Simulation summary

PET-MAD scaled to r2SCAN, in a cluster expansion on structures that the potential relaxed and DFT didn't run on PtRhSiSnY (P4/nmm), pair: Pt Rh (remark: or higher) finished: temperature of full disorder by a learned potential's cluster expansion, scaled to DFT = 4000 K